Simulation summary

crystal	functional	remark	log10 of the compensating charge concentration in cm⁻³
WS2 (dopant: Ti, doping density: 10^15.8/cm³, growth: 1100 °C at anion share 0.7)	VASP (PBEsol)	an upper limit	12